Calculated properties

Formula & System & Method & Remark & a_iso(²⁷Al) [MHz] & ²⁷Al dipolar hyperfine coupling b (A∥ = a_iso + 2b) [MHz] \\
\hline
wurtzite aluminum nitride & calcium–yttrium defect pair (CaAl–YAl), charge +1, spin 1, about Cs symmetry, nucleus: Al with 4 N at 1.85 to 1.90 Å, 1.9 Å from the atom with the most spin, mean of 2 alike & r2SCAN on HSE06 geometries & the isotropic part lacks core polarization & -13.1 & 0.25 \\